{"compound": "TiNbN2", "space_group": "P4/mmm", "method": "r2SCAN+rVV10", "calculated band gap E_g [eV]": 0.00}
{"compound": "SnS", "system": "sheet, +1.5% biaxial strain in its plane", "method": "PET-OMat-S (machine-learned potential)", "lowest Γ-point phonon frequency excluding acoustic modes (imaginary reported as negative) [cm^-1]": 53.37}
{"compound": "SrCdO2", "space_group": "R-3m", "method": "HSE06@PBE", "calculated band gap E_g [eV]": 3.35}
{"compound": "Y3Sc2InN6", "space_group": "Pm", "system": "shear strain of +5.4% between the [100] and [010] directions", "method": "GGA-PBEsol", "hole effective mass (harmonic mean over directions) [mₑ]": 0.438, "strain energy per atom [meV per atom]": 14.71, "shearing stress (τ) [GPa]": 6.678}
{"compound": "Ag2GeTe3", "space_group": "Cc", "method": "MACE-MPA-0 (machine-learned potential)", "bulk modulus B [GPa]": 33}
{"compound": "KAlMo2O8", "space_group": "P-3m1", "method": "GGA-PBE", "mean high-frequency relative permittivity": 3.073, "isotropically averaged refractive index n(λ → ∞)": 1.753, "linear birefringence (e-ray index minus o-ray index)": -0.046}
{"compound": "HfZrCrN3", "space_group": "I4mm", "method": "MACE-MPA-0 (machine-learned potential)", "bulk modulus B [GPa]": 241}
{"compound": "ordered KTa0.5Nb0.5O3", "space_group": "P4mm", "method": "GGA-PBE", "mean atomic volume [Å^3/atom]": 13.2}